First-principles data

crystal; symmetry; method; result
orthorhombic Cu₄ScY₂Si₄; Immm, #71; r²SCAN; "G 84.6 GPa; modulus of elasticity in tension 205 GPa; Poisson's ratio σ 0.21; mass density 5.50 g/cm^3; bulk modulus 117 GPa; universal anisotropy factor AU 0.05"
TlEu(CO3)2; C2/c; r²SCAN; "minimum carbon–oxygen bond distance d_min 1.26 Å; minimum europium–oxygen bond distance d_min 2.36 Å; minimum thallium–oxygen bond distance d_min 2.84 Å"